{"compound": "SnAg2F6", "space_group": "P-31m", "method": "r²SCAN", "mass density [g cm⁻³]": 5.391, "mean nearest-neighbour distance [angstrom]": 2.083, "a-axis length [angstrom]": 5.574, "c-axis lattice parameter [angstrom]": 5.132, "average distance from the Ag site to its 6 nearest neighbors [angstrom]": 2.447}
{"compound": "Li2KCsTe2", "space_group": "P4mm", "method": "TASK", "directional harmonic mean hole mass ⟨1/m_h*⟩⁻¹ [m_e]": 0.897}
{"compound": "Ca2Sr2As2S", "space_group": "I4/mmm", "method": "PBEsol", "remark": "without LO-TO splitting", "highest optical phonon frequency at Γ [cm^-1]": 452}
{"compound": "PdMnTiHf", "space_group": "P4mm", "method": "PBEsol", "N(E) within ~0.2 eV of E_F [states/eV per atom]": 0.674, "Fermi-surface average of v_F [10⁵ m/s]": 3.993}
{"compound": "CaMgVI6", "space_group": "P312", "system": "+1% biaxial strain in the (0001) plane", "method": "rVV10", "total magnetic moment per atom [μ_B/atom]": 0.3}
{"compound": "GaAl2CuLa", "space_group": "I4mm", "system": "under biaxial strain of +1.5% in the (001) plane", "method": "r²SCAN", "remark": "without LO-TO splitting", "highest optical phonon frequency at Γ [cm^-1]": 286}
{"compound": "SnGe12Si3", "space_group": "P3m1", "method": "r²SCAN", "V/N [Å3/atom]": 23}
{"compound": "CsBrF2", "space_group": "R-3m", "method": "PET-MAD-S 1.6 (machine-learned potential)", "elastic tensor component C44 [GPa]": 11.55, "Poisson's ratio from the Hill-averaged bulk and shear moduli": 0.285, "speed of sound (longitudinal, polycrystalline) [km s⁻¹]": 2.655, "polycrystalline transverse sound velocity [km s⁻¹]": 1.456, "Debye temperature from elastic constants [K]": 168.6}
{"compound": "GaInHf4", "space_group": "C2/m", "method": "MACE-MPA-0 (machine-learned potential)", "formation energy [eV per atom]": -0.2}
{"compound": "TiGeO4", "space_group": "Cmmm", "system": "+1.5% uniaxial strain along [001]", "method": "HSE06", "calculated energy gap [eV]": 2.8}
{"compound": "NbS2H", "space_group": "R3m", "method": "vdW-DF", "V/N [Å3/atom]": 16}
{"compound": "MgGeN2", "space_group": "I-42d", "method": "PBEsol", "elastic tensor component C13 [GPa]": 135.8, "elastic tensor component C33 [GPa]": 176.3, "elastic tensor component C44 [GPa]": 134.8, "Poisson's ratio from the Hill-averaged bulk and shear moduli": 0.284, "speed of sound (longitudinal, polycrystalline) [km s⁻¹]": 7.693, "polycrystalline transverse sound velocity [km s⁻¹]": 4.228}
{"compound": "La2BiO2", "space_group": "I4/mmm", "method": "r²SCAN", "V/N [Å3/atom]": 24}
{"compound": "RhZrZn", "space_group": "P4/nmm", "method": "r²SCAN+rVV10", "calculated energy gap [eV]": 0.0}
{"compound": "Ti2VSe4Te2", "space_group": "C2/m", "method": "HSE06", "calculated energy gap [eV]": 0.0}
{"compound": "SiGe", "space_group": "Imm2", "system": "at a pressure of 2 GPa", "method": "SCAN", "calculated energy gap [eV]": 0.2, "observed": "Si0.5Ge0.5 (alloy, amorphous): optical gap 1.43 eV (film, hydrogenated a-Si,Ge:H, about 50 at.% Ge, magnetron sputtered, Tauc plot)"}
{"compound": "CsMgAgS2", "space_group": "Cmme", "system": "-3% biaxial strain in the (010) plane", "method": "r²SCAN", "strain energy [meV atom⁻¹]": 8.478, "mean in-plane stress (negative in compression) [GPa]": -1.712}
{"compound": "Ti3Fe2Ga3", "space_group": "P-62m", "method": "r²SCAN", "remark": "without LO-TO splitting", "highest optical phonon frequency at Γ [cm^-1]": 285}
{"compound": "SrGe2Se3", "space_group": "P-3m1", "method": "HSE06", "formation energy [eV per atom]": -0.8}
{"compound": "Au2RbCsH6", "space_group": "I-4m2", "method": "r²SCAN+D3(BJ)", "formation energy [eV per atom]": -0.2}
{"compound": "ZnRh3Ca2", "space_group": "R-3m", "method": "PBEsol", "remark": "without LO-TO splitting", "highest optical phonon frequency at Γ [cm^-1]": 266}
{"compound": "NaCl-type SrO", "system": "-0.8% [111] uniaxial strain", "method": "PBEsol", "strain energy [meV atom⁻¹]": 0.511, "uniaxial normal stress (compression negative) [GPa]": -1.079}
{"compound": "NbS2Cl2", "space_group": "C2/m", "system": "with the lattice vectors of NbSe2Cl2", "method": "rVV10", "frequency of the lowest Γ-point optical mode (negative values denote imaginary frequencies) [cm^-1]": 76.89}
{"compound": "CdS", "space_group": "C2", "method": "HSE06", "calculated energy gap [eV]": 1.6, "observed": "CdS (hexagonal (greenockite)): band gap 2.42 eV (direct)"}
{"compound": "ThCr2Si2-type Co2SrSi2", "space_group": "I4/mmm", "system": "under biaxial strain of +0.5% in the (001) plane", "method": "PBEsol", "N(E) within ~0.2 eV of E_F [states/eV per atom]": 0.483, "strain energy [meV atom⁻¹]": 0.596, "mean in-plane stress (negative in compression) [GPa]": 1.025}
{"compound": "MoZnN2", "space_group": "P6_3mc", "system": "under biaxial strain of +1% in the (10-10) plane", "method": "PBEsol", "remark": "without LO-TO splitting", "highest optical phonon frequency at Γ [cm^-1]": 827}
{"compound": "GeSn3O8", "space_group": "Pmmm", "method": "PET-OMat-S (machine-learned potential)", "direction-averaged lattice contribution to the thermal conductivity at 300 K [W m⁻¹ K⁻¹]": 16.24, "Tr(κ_L)/3 at 300 K with zero isotopic mass variance [W m⁻¹ K⁻¹]": 16.75}
{"compound": "ZnCu2Mg", "space_group": "P4/mmm", "method": "TM", "V/N [Å3/atom]": 13}
{"compound": "GaNb2Hf2", "space_group": "I4/mmm", "method": "HSE06", "N(E) within ~0.2 eV of E_F [states/eV per atom]": 0.747}
{"compound": "BaSi2", "space_group": "P6/mmm", "system": "-0.5% uniaxial strain along [11-20]", "method": "r²SCAN", "calculated energy gap [eV]": 0.0, "observed": "unstrained BaSi2 (orthorhombic BaSi2 type, Pnma): band gap 1.3 eV (300 K, indirect)"}
{"compound": "CdPb2I6", "space_group": "P-31m", "method": "HSE06+D3", "V/N [Å3/atom]": 42}
{"compound": "Ga3CuMg3Ge2", "space_group": "P-62m", "method": "rVV10", "V/N [Å3/atom]": 19}